Computed values

When trigonal Nb3Co2Cu (No. 164) (-2% uniaxial strain along [11-20]) is calculated with DFT-r2SCAN, the a-axis lattice constant is 4.302 Å, the unit cell dimension c is 5.366 Å, the crystal density is 9.023 g/cm³, the ⟨d_NN⟩ is 2.538 Å, the shortest center-to-vertex distance in the Cu coordination polyhedron is 2.683 Å and the maximum first-shell Cu–neighbour separation r_max is 2.874 Å.